Simulation summary

O3* dissociating to O2* + O* on Ir(111) at 2.5 Me-amd/nm², 1.61 nm² cell, Me-amd: N,N'-dimethylacetamidinate by rev-vdW-DF2 (remark: this method missed its lab check on clean surfaces' barriers; no saddle was found on the path) -> E_max of the proposed path vs. gas-phase reactant -3.09 eV